Calculations on Fe2Co2BC in Pm with DFT-PBEsol yield a formation energy per atom of -0.03 eV/atom.